Computed values

At the BEEF-vdW level, CrCo2CuN [P4/mmm] shows a density of states within about 0.2 eV of the Fermi level of 0.742 states/eV per atom, a spin polarisation near the Fermi level of -38.30 % and a largest spin moment on one atom of 2.028 μB.

At the MS0 level, Ta2VS6 [P-31m] shows a density of states within about 0.2 eV of the Fermi level of 0.327 states/eV per atom, a spin polarisation near the Fermi level of 8.06 % and a largest spin moment on one atom of 1.674 μB.

At the r2SCAN level, Zr2MnZn [P4/mmm] shows a density of states within about 0.2 eV of the Fermi level of 0.780 states/eV per atom and a mean Fermi velocity of 3.250 10⁵ m/s.

According to r2SCAN, ordered ScTe0.5S0.5 [R3m] (-1% isotropic strain within the (10-10) plane) (remark: doubtful: the k-mesh, or the interpolation on it, may be too coarse) has a density of states within about 0.2 eV of the Fermi level of 0.208 states/eV per atom and a mean Fermi velocity of 2.738 10⁵ m/s.

At the PBEsol level, YRh2P2 [P4/nmm] shows a density of states within about 0.2 eV of the Fermi level of 0.484 states/eV per atom.

At the r2SCAN level, Ta5Nb [P-3m1] (uniaxial strain ε = -0.75% along [0001]) shows a density of states within about 0.2 eV of the Fermi level of 1.196 states/eV per atom, an energy relative to the unstrained cell of 0.698 meV/atom and a uniaxial stress, positive in tension of -1.513 GPa.

At the r2SCAN level, Rh3Cu2 [R-3m] shows a density of states within about 0.2 eV of the Fermi level of 1.018 states/eV per atom.

According to HISS, MnMoFe2As4 [Pm] has a density of states within about 0.2 eV of the Fermi level of 0.246 states/eV per atom, a spin polarisation near the Fermi level of 36.09 % and a largest spin moment on one atom of 4.013 μB.